{"formula": "Na2Se3Si", "sg": "Cmc21", "xc": "DFT-r2SCAN", "G [GPa]": 10, "Young's modulus E [GPa]": 25}